compound	space group	system	functional	result
Ta3As(110) slab	I-4, no. 82	14.5 Å thick	DFT (PBEsol)	surface energy per unit area 2.0 J/m^2
atokite (Pd3Sn)	-	substitutional Ti on the Sn site (Ti_Sn), substituted fraction x = 1/8	r2SCAN meta-GGA	energy of substitution -0.6 eV